formula & system & method & remark & stable charge state at the VBM of amorphous La2O3 [e] & equilibrium defect charge in the n-type limit, EF = EC of amorphous La2O3 [e] \\
\hline
an O vacancy near the interface of amorphous La2O3 on amorphous HfO2 & 4.9 Å into the amorphous La2O3 from interface 1, at a site bonded to 4 La & HISS & one site in one model; shallow levels aren't counted; the defect moves or rebonds away from this site; a lower structure may be missing & 2 & -2 \\
O vacancy near the amorphous La2O3/amorphous SiO2 interface & 4.0 Å into the amorphous La2O3 from interface 2, at a site bonded to 4 La & hybrid DFT (HSE06) & one site in one model; shallow levels aren't counted; the defect moves or rebonds away from this site; a lower structure may be missing & 2 & -2 \\